Simulation summary

Q: What does r2SCAN+rVV10 give for a SrTe (100) (Fm-3m)/BaSnO3 (100) (Pm-3m) junction?
A: The work of separation W_sep is 0.890 J m-2, the minimum interfacial distance is 2.52 Å and the interface dipole potential is -0.0308 eV.

Q: What does r2SCAN+rVV10 give for a MnGa (110) (P4/mmm)/Pt2Te3 (0001) (R-3m) junction?
A: The work of separation W_sep is 0.996 J m-2, the minimum interfacial distance is 2.62 Å and the contact potential difference Φ(MnGa) − Φ(Pt2Te3) is -0.132 eV.

Task: estimate the r2SCAN+rVV10 result for a MoB (001) (I41/amd)/ZnIn2Te4 (100) (I-4) junction (remark: this method failed a lab check: work of separation).
Answer: work of separation W_sep 1.15 J m-2

Task: estimate the r2SCAN+rVV10 result for Pmmn Cu3Al(100) on Fm-3m CaF2(111) (remark: this method failed a lab check: work of separation).
Answer: work of separation W_sep 0.504 J m-2

Q: What does r2SCAN+rVV10 give for an InGaSb2 (100) (P-4m2) [zincblende (110)]/InSe (0001) (P63/mmc) junction?
A: The work of separation W_sep is 0.191 J m-2, the minimum interfacial distance is 3.51 Å and the interface dipole potential is -0.0581 eV.

Task: estimate the r2SCAN+rVV10 result for R-3m SrZrN2(10-14) on F-43m LiAlSi(110).
Answer: work of separation W_sep 1.21 J m-2, minimum interfacial distance 1.80 Å and interface dipole potential -1.09 eV

Q: What does r2SCAN+rVV10 give for 4H SiC(11-20) on Cmcm Ta3N5(110)?
A: The work of separation W_sep is 2.23 J m-2, the minimum interfacial distance is 1.77 Å and the interface dipole potential is 1.23 eV.

Q: What does r2SCAN+rVV10 give for a Nb (111) (Im-3m)/BaMg2Sb2 (0001) (P-3m1) junction (remark: this method failed a lab check: work of separation)?
A: The work of separation W_sep is 2.50 J m-2.

Q: What does r2SCAN+rVV10 give for a Si3Ge (210) (P-4m2) [diamond structure (310)]/CaMg2As2 (10-11) (P-3m1) junction?
A: The work of separation W_sep is 0.936 J m-2, the minimum interfacial distance is 2.46 Å and the interface dipole potential is 1.54 eV.

Task: estimate the r2SCAN+rVV10 result for an Al (111) (Fm-3m)/Ta2Si (112) (I4/mcm) junction.
Answer: work of separation W_sep 3.28 J m-2, minimum interfacial distance 2.51 Å and contact potential difference Φ(Al) − Φ(Ta2Si) 0.266 eV

Task: estimate the r2SCAN+rVV10 result for P-3m1 Ag2F(10-10) on P-3m1 HfTe2(0001).
Answer: work of separation W_sep 0.663 J m-2, minimum interfacial distance 2.73 Å and contact potential difference Φ(Ag2F) − Φ(HfTe2) 0.211 eV

Q: What does r2SCAN+rVV10 give for a MgB7 (010) (Imma)/CuGaSe2 (101) (I-42d) junction?
A: The work of separation W_sep is 1.83 J m-2, the minimum interfacial distance is 2.02 Å and the interface dipole potential is -0.855 eV.